LaB4C4 (space group P-6m2) by r2SCAN (remark: doubtful: the cell and its end members may not have kept one structure) -> energy of mixing from LaC8 and LaB8 in the P6/mmm structure -379.8 meV/atom
LaB2C6 (space group P6/mmm) by HSE12 (remark: doubtful: it includes the strain energy of another functional's geometry) -> energy of mixing from LaC8 and LaB8 in the P6/mmm structure -354.1 meV/atom